DFT results

| crystal | space group | system | theory | calculated energy band gap [eV] |
|---|---|---|---|---|
| LuSc3In2F14 | #44 | - | DFT-PBEsol | 3.8 |
| Ga3BP4 | #115 | Pmm2 atomic arrangement | hybrid DFT (HSE06) | 1.4 |
| BaSrZrTaO6 | #119 | - | r2SCAN+D3(BJ)-ATM | 0.0 |
| HfTe2 | P63mc | +1.6% biaxial strain in the (0001) plane | HSE06+D3(BJ) | 0.3 |